DFT results

B2 Co3 O6 (010) (space group No. 58), outermost layer O, subsurface a half layer of B, 2 O and 3 Co, from the bulk band edges / HSE06 / ionization potential 8.69 eV
Bi1 O9 Ta3 (101̄) (space group No. 11), outermost layer Bi, subsurface 2 O, from the bulk band edges / HSE06 / ionization potential 7.22 eV